Calculated properties

hexagonal NbHS2 (space group P6_3/mmc)
functional: rev-vdW-DF2
magnetic moment: 0.00 μB/atom

Ca3La(BO3)3 (space group Amm2)
functional: DFT-PBEsol
magnetic moment: 0.00 μB/atom